At the r2SCAN0 level, SnSbSe3 in R-3, no. 148 (remark: doubtful: the run may have ended in a false, metastable or unconverged electronic or spin state) shows a median energy of the optical transitions of 3.349 eV.
At the DFT-r2SCAN level, a neutral Ca interstitial in CaPt6B2 in P-31m (27-atom cell) shows a density of states within about 0.4 eV of the Fermi level of 0.284 states/eV per atom.
According to PBEsol+SOC, a (001) film of Pt6Ni2Al (about 8 Å thick (on the ordered crystal's own axes)) has a magnetic moment of 0.00 μB/atom.
According to SCAN+rVV10, neutral Cu in an interstitial position in CrAs2 in Pnn2, no. 34 (36-atom host supercell) (remark: doubtful) has a net spin moment of the cell of 0.447 μB and a largest spin moment on one atom of 2.624 μB.
According to DFT-PBEsol, Co8N in Fm-3m, no. 225 has a volume of 9.9 Å³/atom.
At the DFT-HSE06 level, AgInSO in P2/m, no. 10 (remark: doubtful: the cell's symmetry or starting geometry may have kept it from a lower structure) shows a calculated band gap of 0.85 eV.
At the DFT-r2SCAN level, a neutral W vacancy in WMoRh2 in Pmm2 (32-atom cell) shows a mean outward shift of the defect site's first shell of neighbours of -0.034 Å and a largest shift of a host atom of 0.106 Å.
According to DFT-r2SCAN, Yb2PdIr3 in R-3m (remark: doubtful: two programs disagree under PBEsol) has a mean distance to the nearest neighbour of 2.785 Å, a lattice constant a of 5.253 Å and a mean distance from Ir to its 6 nearest neighbours of 2.640 Å.
According to DFT-r2SCAN, Bi3Te2Se2 (1 1 0) in C2/m, no. 12 (8.3 Å thick film) has an ionization potential of 4.44 eV.
At the PET-MAD-S 1.6 (machine-learned potential) level, Sc2Hf3ZrZn6 in I4mm, no. 107 shows a bulk modulus of 96 GPa.
According to HLE16, W on the Nb site in NbGaF6 in P312, no. 149 (1-in-6 replacement) has a calculated widest gap near the Fermi level of 1.229 eV and a calculated gap between filled and empty levels of 0.000 eV.
According to DFT-HSE06, Ti3Mo5 in Im-3m, no. 229 has a density of states within about 0.4 eV of the Fermi level of 1.054 states/eV per atom.